compound; space group; system; method; IP [eV]
(100) BaCaZr2O6 surface; Imm2; 11.7 Å slab; AM05; 5.20
HfTiS4; P2/m; sheet, 2 layers; PBE+D3(BJ); 6.00
Ga2AsSb; -; (11-20)-oriented film, approximately 8 Å thick, {110} in cubic notation, with nitrogen replacing the outermost arsenic; HSEsol; 4.94
monoclinic HfO2; P21/c; (010) surface, 10.3 Å film; GGA-PBEsol; 3.63
AlN; -; free-standing 2D crystal; HSE; 6.13
(111) K2PtCl6-type Rb2TiCl6 surface; -; 5.9 Å slab; HSEsol; 7.76
GeSiN2O; -; (100) film, about 10 Å thick (on the ordered crystal's own axes), with P for the outermost N; GGA-PBE; 5.71
InBi; -; (110)-oriented film, thickness: approx. 10 Å; GGA-PBE; 4.14